Calculations on In3Yb (Pm-3m) with r2SCAN yield a r2SCAN electron-phonon resistivity at room temperature in the lowest-resistivity direction of 9.91 μΩ cm, a ratio of the largest to the smallest principal resistivity calculated with r2SCAN of 1, a phonon-limited resistivity at 77 K from the Ziman formula (r2SCAN) of 2.10 μΩ cm, a r2SCAN phonon-limited TCR at room temperature of 0.34 % per K, a Drude relaxation time at room temperature (r2SCAN) of 17.5 fs and an intraband plasma energy at the r2SCAN level of 5.31 eV.

With r2SCAN, we obtain for Ir2Ni4Lu3B3 (C222) a ρ_calc of 12.01 g cm⁻³, a decomposition energy ΔEd (compound minus competing phases) of 38 meV/atom, a cohesion energy of 6.02 eV/atom and a density of states at the Fermi level of 0.31 per eV per atom.

With Boltzmann equation in PET-MAD, on a structure that the potential relaxed and DFT didn't, we obtain for SrZn2N2 (P-3m1) (temperature: 300) a relative weight of the Wigner coherence term in κ_lat at room temperature (BTE with an ML interatomic potential) of 2 %, a proportion of heat-carrying phonon scattering due to 4-phonon interactions at room temperature (Peierls-Boltzmann equation, machine-learning force field) of 7 % and a cutoff MFP giving half of the total lattice thermal conductivity at room temperature by the BTE with a machine-learned force field of 28.2 nm.

With r2SCAN+rVV10, we obtain for PrBi (Fm-3m) (remark: 4f moments left out) a magnetic moment per atom of 0.0 μ_B/atom.